Computed values

Task: estimate the rev-vdW-DF2//r²SCAN+rVV10 result for SiHCl3 adsorbed on amorphous SiO2 with 4.1 OH per nm² (coverage 0.69 per nm², intact) (remark: the same calculation in r2SCAN+rVV10 missed its lab check; one small patch, and a learned potential made the glass; the surface is metastable, as it has a lower form).
Answer: E_ads (negative for stable adsorption) -0.58 eV

Task: estimate the ωB97M-V//r²SCAN+rVV10 result for W(CO)6 adsorbed on H-terminated Si(111), with one H on each top Si atom (non-dissociative adsorption, θ = 0.87 nm⁻²) (remark: not checked against measurements).
Answer: E_ads (negative for stable adsorption) -0.35 eV